Computed values

Sr3Al2P4 (C2/c) by DFT (r2SCAN) => average distance from P to its 2 nearest neighbors 2.407 angstrom
W₂AlC (tungsten aluminum carbide) (P6₃/mmc, hexagonal), (10-10)-plane biaxial strain: -0.75% by r²SCAN+D3(BJ) => calculated E_g 0.0 eV
Ti-V-Ir compound TiV₂Ir (F-43m, cubic) by vdW-DF-C09 => formation energy per atom -0.5 eV atom⁻¹
GeSiZr₄ (I422, tetragonal) by MACE-MPA-0 (machine-learned potential) => maximum zone-centre vibrational frequency of the computational cell 227.3 cm^-1, mixing enthalpy with respect to I4/mcm Zr₂Si and I4/mcm Zr₂Ge 5.281 meV atom⁻¹
CdHg₃Se₃Te (R3m, rhombohedral) by WC => formation energy per atom -0.3 eV atom⁻¹
YSc₂AlN₄ (yttrium scandium aluminum nitride) (Pm, monoclinic) by HSE06+BSE => BSE refractive index at 589 nm 2.658
Nb-Mo-Co compound Nb₂MoCo (P4/mmm, tetragonal), ε_[001] = +1.2%, uniaxial by DFT (r2SCAN) => wavenumber of the lowest-lying optical phonon at the Brillouin zone centre (negative if imaginary) 116.1 cm^-1
Br₃ClFr₄ (Pm-3m, cubic) by PET-MAD-S 1.6 (machine-learned potential) => formation energy per atom -2.0 eV atom⁻¹
Cu₂InGaO₄ (copper indium gallium oxide) (C2/m, monoclinic) by DFT (PBEsol) (remark: doubtful) => hole effective mass m_h* harmonically averaged over directions 2.820 m₀
Co-Ni-Ag-Ir compound CoNiAgIr (Pmm2, orthorhombic) by hybrid DFT (HSE06) => wavenumber of the lowest-lying optical phonon at the Brillouin zone centre (negative if imaginary) -65.73 cm^-1
GePbSn (P3m1, trigonal) by rVV10 => V/N 35 A^3/atom
Cr₃Co₄Ge₂ (chromium cobalt germanide) (P-3m1, trigonal) by PBEsol+DMFT => maximum PM-phase persistent d-shell moment 2.773 μB, instantaneous d-shell moment (maximum over sites) 3.169 μB
SeTeZn₂ (P3m1, trigonal), pressurized to 0.5 GPa by DFT (r2SCAN) => wavenumber of the lowest-lying optical phonon at the Brillouin zone centre (negative if imaginary) 28.79 cm^-1
Nb-Ni compound NbNi₂ (Immm, orthorhombic) by DFT (r2SCAN) => transverse acoustic velocity v_T in polycrystalline form 2.088 km/s, Θ_D (elastic) 299.5 K
Hf-Zr-Ti compound HfZrTi₄ (Immm, orthorhombic) by DFT (r2SCAN) => a-axis lattice constant 4.707 angstrom, unit cell dimension b 5.981 angstrom, c-axis lattice parameter 8.146 angstrom, calculated density 6.678 g/cm3, avg. NN distance r_NN 2.807 angstrom, average distance from Zr to its 14 nearest neighbors 3.086 angstrom
copper indium diselenide (P-4m2, tetragonal), (001)-plane biaxial strain: +3% by hybrid DFT (HSE06) => calculated E_g^dir 0.471 eV [measured: unstrained CuInSe2 (I-42d): band gap = 1.0 eV]